Compound & Space group & Case & experiment & Functional & Magnetic moment [μ_B/atom] \\
\hline
BaCaRuInO6 & F-43m & on the lattice of BaCaRuAlO6 & - & DFT (r2SCAN) & 0.30 \\
Co1 Ni4 Pd3 & I4/mmm, no. 139 & - & - & hybrid DFT (HSE06) & 0.78 \\
Co1 Ir2 Ti4 & R-3m, no. 166 & - & - & DFT-LDA & 0.00 \\
calcite-type manganese(II) carbonate & - & - & - & DFT (PBEsol) & 0.00 \\
CrVNbN3 & I4mm & on the lattice of CrTiNbN3 & - & DFT-LDA & 0.24 \\
hcp cobalt & - & - & saturation moment per atom = 1.7 μB (bulk) & DFT (r2SCAN) & 1.76 \\
K2MoOCl5 & I4mm & -3% uniaxial strain along [100] & - & DFT (r2SCAN) & 0.11 \\
Co2 Cr1 N1 Pd1 & P4/mmm, no. 123 & - & - & HSE03 & 1.36 \\
IrAg2Ni & I4/mmm & on the lattice of IrCo2Ni & - & DFT (PBEsol) & 0.00 \\
Fe1 Hf4 Zn3 & P4/mmm, no. 123 & spins alternating (110) planes & - & DFT (PBEsol) & 0.00 \\
Cr1 N1 Ru2 Zn1 & P4/mmm, no. 123 & - & - & AM05 & 0.44 \\
Cr2 N5 Nb2 Ta1 & Imm2, no. 44 & - & - & r2SCAN+rVV10 & 0.52 \\
Al2 Cr1 Fe5 & I4/mmm, no. 139 & - & - & WC & 0.50 \\
Al4 Co1 Ta2 & Cm, no. 8 & - & - & r2SCAN+rVV10 & 0.22 \\
Co2FeAl4 & I4mm & - & - & DFT (PBEsol) & 0.40 \\
Al1 Nd1 Si2 & P-3m1, no. 164 & +0.8% biaxial strain in the (0001) plane & - & hybrid DFT (HSE06) & 0.78 \\